formula  symmetry  functional  result
C12H21ClN2O  #2  r2SCAN+rVV10 shifted to the HSE06 gap  refractive index in the long-wavelength limit 1.68; high-frequency dielectric constant ε∞ 2.82; index of refraction at 589 nm 1.71; zero-frequency electronic birefringence Δn(0) 0.166; Δn at 589 nm 0.187; νd 34
Mn3WO6  R3  r2SCAN+U shifted to the HSE06 gap  refractive index in the long-wavelength limit 2.24; high-frequency dielectric constant ε∞ 5.04; index of refraction at 589 nm 2.38; zero-frequency electronic birefringence Δn(0) 0.043; Δn at 589 nm 0.043; νd 11
Sr2TeAt2  P-3m1  r2SCAN shifted to the HSE06 gap with spin–orbit coupling  refractive index in the long-wavelength limit 2.17; high-frequency dielectric constant ε∞ 4.73; index of refraction at 589 nm 2.32; zero-frequency electronic birefringence Δn(0) 0.004; Δn at 589 nm 0.005; νd 10
Ba2Na3NpSe6  #12  r2SCAN+rVV10 shifted to the HSE06 gap  refractive index in the long-wavelength limit 2.53; high-frequency dielectric constant ε∞ 6.40; index of refraction at 589 nm 2.44; zero-frequency electronic birefringence Δn(0) 0.109; Δn at 589 nm 0.138; threshold energy for direct absorption of 1 per micrometer 1.20 eV
B7Ca9F2Li5O21  #1  r2SCAN shifted to the HSE06 gap  refractive index in the long-wavelength limit 1.63; high-frequency dielectric constant ε∞ 2.66; index of refraction at 589 nm 1.65; zero-frequency electronic birefringence Δn(0) 0.045; Δn at 589 nm 0.047; νd 64
Ba3ClN5OSi3  #9  r2SCAN shifted to the HSE06 gap  refractive index in the long-wavelength limit 2.01; high-frequency dielectric constant ε∞ 4.03; index of refraction at 589 nm 2.05; zero-frequency electronic birefringence Δn(0) 0.040; Δn at 589 nm 0.045; νd 29
Ca2O3Rb2  #14  r2SCAN shifted to the HSE06 gap  refractive index in the long-wavelength limit 1.72; high-frequency dielectric constant ε∞ 2.95; index of refraction at 589 nm 1.75; zero-frequency electronic birefringence Δn(0) 0.019; Δn at 589 nm 0.020; νd 30
chalcopyrite InAlAs2  I-42d  r2SCAN+rVV10 shifted to the HSE06 gap  refractive index in the long-wavelength limit 3.07; high-frequency dielectric constant ε∞ 9.41; index of refraction at 589 nm 3.52; zero-frequency electronic birefringence Δn(0) 0.040; Δn at 589 nm 0.065; threshold energy for direct absorption of 1 per micrometer 1.71 eV
K2ScGaF6  Fm-3m  r2SCAN shifted to the HSE06 gap  refractive index in the long-wavelength limit 1.57; high-frequency dielectric constant ε∞ 2.45; index of refraction at 589 nm 1.59; νd 29; threshold energy for direct absorption of 1 per micrometer 5.09 eV; theoretical E_onset − Eg 0.00 eV
MnNi2O6Sb  #1  r2SCAN+U shifted to the HSE06 gap  refractive index in the long-wavelength limit 2.15; high-frequency dielectric constant ε∞ 4.61; index of refraction at 589 nm 2.26; zero-frequency electronic birefringence Δn(0) 0.160; Δn at 589 nm 0.202; threshold energy for direct absorption of 1 per micrometer 2.55 eV
AsBiSb2Sr6  #14  r2SCAN+rVV10 shifted to the HSE06 gap  refractive index in the long-wavelength limit 2.84; high-frequency dielectric constant ε∞ 8.09; index of refraction at 589 nm 3.59; zero-frequency electronic birefringence Δn(0) 0.072; Δn at 589 nm 0.310; threshold energy for direct absorption of 1 per micrometer 1.37 eV
C10H10N4O6  #43  r2SCAN+rVV10 shifted to the HSE06 gap  refractive index in the long-wavelength limit 1.76; high-frequency dielectric constant ε∞ 3.10; index of refraction at 589 nm 1.80; zero-frequency electronic birefringence Δn(0) 0.411; Δn at 589 nm 0.455; νd 24
Cl8La2Pb  #12  r2SCAN shifted to the HSE06 gap with spin–orbit coupling  refractive index in the long-wavelength limit 2.03; high-frequency dielectric constant ε∞ 4.11; index of refraction at 589 nm 2.08; zero-frequency electronic birefringence Δn(0) 0.081; Δn at 589 nm 0.089; νd 25
CuNbN2  R-3m  r2SCAN shifted to the HSE06 gap  refractive index in the long-wavelength limit 3.66; high-frequency dielectric constant ε∞ 13.4; index of refraction at 589 nm 4.34; zero-frequency electronic birefringence Δn(0) 0.302; Δn at 589 nm 0.856; threshold energy for direct absorption of 1 per micrometer 1.46 eV
rhombohedral lanthanum gallium oxide  -  r2SCAN shifted to the HSE06 gap  refractive index in the long-wavelength limit 2.07; high-frequency dielectric constant ε∞ 4.27; index of refraction at 589 nm 2.10; zero-frequency electronic birefringence Δn(0) 0.046; Δn at 589 nm 0.048; νd 43
ordered Sr0.2Ca0.8S  #12  r2SCAN shifted to the HSE06 gap  refractive index in the long-wavelength limit 2.11; high-frequency dielectric constant ε∞ 4.47; index of refraction at 589 nm 2.19; zero-frequency electronic birefringence Δn(0) 0.000; Δn at 589 nm 0.000; νd 20
SrNb2V2O11  R-3m  r2SCAN shifted to the HSE06 gap  refractive index in the long-wavelength limit 2.09; high-frequency dielectric constant ε∞ 4.38; index of refraction at 589 nm 2.17; zero-frequency electronic birefringence Δn(0) 0.010; Δn at 589 nm 0.001; νd 18
AlCsP2S5Se2  #5  r2SCAN+rVV10 shifted to the HSE06 gap  refractive index in the long-wavelength limit 2.24; high-frequency dielectric constant ε∞ 5.00; index of refraction at 589 nm 2.34; zero-frequency electronic birefringence Δn(0) 0.155; Δn at 589 nm 0.199; νd 15
Rb5Nb2S4Cl9  Immm  r2SCAN+rVV10 shifted to the HSE06 gap  refractive index in the long-wavelength limit 1.96; high-frequency dielectric constant ε∞ 3.82; index of refraction at 589 nm 2.03; zero-frequency electronic birefringence Δn(0) 0.107; Δn at 589 nm 0.166; threshold energy for direct absorption of 1 per micrometer 3.38 eV
AgBa2CuF2S2  #115  r2SCAN shifted to the HSE06 gap  refractive index in the long-wavelength limit 2.19; high-frequency dielectric constant ε∞ 4.80; index of refraction at 589 nm 2.30; zero-frequency electronic birefringence Δn(0) 0.078; Δn at 589 nm 0.112; threshold energy for direct absorption of 1 per micrometer 2.76 eV
C12H12N2O6  #2  r2SCAN+rVV10 shifted to the HSE06 gap  refractive index in the long-wavelength limit 1.74; high-frequency dielectric constant ε∞ 3.04; index of refraction at 589 nm 1.79; zero-frequency electronic birefringence Δn(0) 0.441; Δn at 589 nm 0.488; νd 23
BaIrO5Zn  #15  r2SCAN shifted to the HSE06 gap  refractive index in the long-wavelength limit 2.79; high-frequency dielectric constant ε∞ 7.77; index of refraction at 589 nm 4.13; zero-frequency electronic birefringence Δn(0) 0.243; Δn at 589 nm 1.656; threshold energy for direct absorption of 1 per micrometer 1.71 eV
BiF5Mg  #14  r2SCAN shifted to the HSE06 gap with spin–orbit coupling  refractive index in the long-wavelength limit 1.61; high-frequency dielectric constant ε∞ 2.60; index of refraction at 589 nm 1.64; zero-frequency electronic birefringence Δn(0) 0.038; Δn at 589 nm 0.040; νd 42
Cl5CsFeK2  #140  r2SCAN+U+rVV10 shifted to the HSE06 gap  refractive index in the long-wavelength limit 1.66; high-frequency dielectric constant ε∞ 2.75; index of refraction at 589 nm 1.68; zero-frequency electronic birefringence Δn(0) 0.011; Δn at 589 nm 0.012; νd 41
CaCrSi4O10  P4/ncc  r2SCAN+U shifted to the HSE06 gap  refractive index in the long-wavelength limit 1.61; high-frequency dielectric constant ε∞ 2.59; index of refraction at 589 nm 1.63; zero-frequency electronic birefringence Δn(0) 0.004; Δn at 589 nm 0.006; νd 60
Cs2HfLa2S6  #12  r2SCAN+rVV10 shifted to the HSE06 gap  refractive index in the long-wavelength limit 2.17; high-frequency dielectric constant ε∞ 4.73; index of refraction at 589 nm 2.29; zero-frequency electronic birefringence Δn(0) 0.130; Δn at 589 nm 0.170; νd 13
Bi2InO6Y  #14  r2SCAN shifted to the HSE06 gap with spin–orbit coupling  refractive index in the long-wavelength limit 2.31; high-frequency dielectric constant ε∞ 5.35; index of refraction at 589 nm 2.42; zero-frequency electronic birefringence Δn(0) 0.072; Δn at 589 nm 0.080; νd 17
Co2Li3NiO6  #12  r2SCAN+U shifted to the HSE06 gap  refractive index in the long-wavelength limit 2.32; high-frequency dielectric constant ε∞ 5.37; index of refraction at 589 nm 2.57; zero-frequency electronic birefringence Δn(0) 0.349; Δn at 589 nm 0.613; threshold energy for direct absorption of 1 per micrometer 1.89 eV
Li2SnSe3·7H2O  #2  r2SCAN+rVV10 shifted to the HSE06 gap  refractive index in the long-wavelength limit 1.91; high-frequency dielectric constant ε∞ 3.66; index of refraction at 589 nm 2.01; zero-frequency electronic birefringence Δn(0) 0.162; Δn at 589 nm 0.236; νd 11
Br6Sn2V  #14  r2SCAN+U+rVV10 shifted to the HSE06 gap  refractive index in the long-wavelength limit 2.23; high-frequency dielectric constant ε∞ 4.95; index of refraction at 589 nm 2.35; zero-frequency electronic birefringence Δn(0) 0.030; Δn at 589 nm 0.051; threshold energy for direct absorption of 1 per micrometer 2.80 eV
AsSb3Se6  #11  r2SCAN+rVV10 shifted to the HSE06 gap  refractive index in the long-wavelength limit 4.13; high-frequency dielectric constant ε∞ 17.0; index of refraction at 589 nm 4.44; zero-frequency electronic birefringence Δn(0) 0.729; Δn at 589 nm 0.893; threshold energy for direct absorption of 1 per micrometer 0.58 eV
CsLuP2S6  #2  r2SCAN+rVV10 shifted to the HSE06 gap  refractive index in the long-wavelength limit 2.18; high-frequency dielectric constant ε∞ 4.74; index of refraction at 589 nm 2.27; zero-frequency electronic birefringence Δn(0) 0.204; Δn at 589 nm 0.236; νd 19